HfTa4Mo [C2/m] was studied in r2SCAN, where its width of the energy range where the principal components of Re ε differ in sign equals 0.00 eV and its interband ε_2 averaged over 800–2500 nm equals 35. Cu14InGa [P4/mmm] was studied in r2SCAN, where its width of the energy range where the principal components of Re ε differ in sign equals 0.00 eV and its interband ε_2 averaged over 800–2500 nm equals 22. Zr4CuGa3 [Pmm2] was studied in r2SCAN, where its width of the energy range where the principal components of Re ε differ in sign equals 0.00 eV and its interband ε_2 averaged over 800–2500 nm equals 30. Within r2SCAN, Ti3Nb3GeSi2 [P-62m] is found to have a width of the energy range where the principal components of Re ε differ in sign of 0.00 eV and an interband ε_2 averaged over 800–2500 nm of 38. Within r2SCAN, Y4NiRu2 [R-3m] is found to have a width of the energy range where the principal components of Re ε differ in sign of 0.00 eV and an interband ε_2 averaged over 800–2500 nm of 42. Within r2SCAN, Sc2RhSn [P4/mmm] is found to have a width of the energy range where the principal components of Re ε differ in sign of 0.00 eV and an interband ε_2 averaged over 800–2500 nm of 28. Within r2SCAN, Y3Rh8Zn [R3m] is found to have a width of the energy range where the principal components of Re ε differ in sign of 0.00 eV and an interband ε_2 averaged over 800–2500 nm of 60. Within r2SCAN, ScAl2 [Cmmm] is found to have a width of the energy range where the principal components of Re ε differ in sign of 0.00 eV and an interband ε_2 averaged over 800–2500 nm of 40. Mg3Ag12Al [P4/mmm] was studied in r2SCAN, where its width of the energy range where the principal components of Re ε differ in sign equals 0.00 eV and its interband ε_2 averaged over 800–2500 nm equals 12. Ca2Pd15Ag2 [R-3m] was studied in r2SCAN, where its width of the energy range where the principal components of Re ε differ in sign equals 0.00 eV and its interband ε_2 averaged over 800–2500 nm equals 45. Within r2SCAN, Nb2Rh3Zn [P4/mmm] is found to have a width of the energy range where the principal components of Re ε differ in sign of 0.00 eV and an interband ε_2 averaged over 800–2500 nm of 31. Within r²SCAN+rVV10, GaSn2Bi [R3m] is found to have a width of the energy range where the principal components of Re ε differ in sign of 0.00 eV and an interband ε_2 averaged over 800–2500 nm of 72. Mg3Ir3CuGa2 [P-62m] was studied in r2SCAN, where its width of the energy range where the principal components of Re ε differ in sign equals 0.00 eV and its interband ε_2 averaged over 800–2500 nm equals 28. Within r2SCAN, MgPd5Al6 [Cmmm] is found to have a width of the energy range where the principal components of Re ε differ in sign of 0.00 eV and an interband ε_2 averaged over 800–2500 nm of 22. SrAg3Sn [Cm] was studied in r2SCAN, where its width of the energy range where the principal components of Re ε differ in sign equals 0.00 eV and its interband ε_2 averaged over 800–2500 nm equals 25. Within r2SCAN, CaAg4Al [Cmmm] is found to have a width of the energy range where the principal components of Re ε differ in sign of 0.00 eV and an interband ε_2 averaged over 800–2500 nm of 22. CaNi2Al3 [P6/mmm] was studied in r2SCAN, where its width of the energy range where the principal components of Re ε differ in sign equals 0.00 eV and its interband ε_2 averaged over 800–2500 nm equals 46. Within r2SCAN, Ni6SnSb [Pmm2] is found to have a width of the energy range where the principal components of Re ε differ in sign of 0.00 eV and an interband ε_2 averaged over 800–2500 nm of 32. Sc3Mg2Pd4 [P-3m1] was studied in r2SCAN, where its width of the energy range where the principal components of Re ε differ in sign equals 0.00 eV and its interband ε_2 averaged over 800–2500 nm equals 45. Within r2SCAN, Zr6RhPt [I4/mmm] is found to have a width of the energy range where the principal components of Re ε differ in sign of 0.00 eV and an interband ε_2 averaged over 800–2500 nm of 53. Ca2Pt3InSi4 [P-4m2] was studied in r2SCAN, where its width of the energy range where the principal components of Re ε differ in sign equals 0.00 eV and its interband ε_2 averaged over 800–2500 nm equals 26. Within r2SCAN, Sc2IrPd3Ge4 [P-4m2] is found to have a width of the energy range where the principal components of Re ε differ in sign of 0.00 eV and an interband ε_2 averaged over 800–2500 nm of 31. La2Ir3AuSn4 [P-4m2] was studied in r2SCAN, where its width of the energy range where the principal components of Re ε differ in sign equals 0.00 eV and its interband ε_2 averaged over 800–2500 nm equals 37. ScRh2Zn [P4/mmm] was studied in r2SCAN, where its width of the energy range where the principal components of Re ε differ in sign equals 0.00 eV and its interband ε_2 averaged over 800–2500 nm equals 28. TiPd12Cu3 [P4/mmm] was studied in r2SCAN, where its width of the energy range where the principal components of Re ε differ in sign equals 0.00 eV and its interband ε_2 averaged over 800–2500 nm equals 65. Within r2SCAN, Ba2Au3Zn4In [P-4m2] is found to have a width of the energy range where the principal components of Re ε differ in sign of 0.00 eV and an interband ε_2 averaged over 800–2500 nm of 39. Within r2SCAN, ScZrNi2 [Amm2] is found to have a width of the energy range where the principal components of Re ε differ in sign of 0.00 eV and an interband ε_2 averaged over 800–2500 nm of 40. Mg5Zn2In [I4/mcm] was studied in r2SCAN, where its width of the energy range where the principal components of Re ε differ in sign equals 0.00 eV and its interband ε_2 averaged over 800–2500 nm equals 77. SrAu2ZnIn [I-4m2] was studied in r2SCAN, where its width of the energy range where the principal components of Re ε differ in sign equals 0.00 eV and its interband ε_2 averaged over 800–2500 nm equals 29. Sr2Mg6Zn [C2/m] was studied in r2SCAN, where its width of the energy range where the principal components of Re ε differ in sign equals 0.00 eV and its interband ε_2 averaged over 800–2500 nm equals 50. Within r2SCAN, ScMgTl2 [P4/mmm] is found to have a width of the energy range where the principal components of Re ε differ in sign of 0.00 eV and an interband ε_2 averaged over 800–2500 nm of 46. Within r2SCAN, Nd5Co21B4 [P6/mmm] is found to have a width of the energy range where the principal components of Re ε differ in sign of 0.00 eV and an interband ε_2 averaged over 800–2500 nm of 51.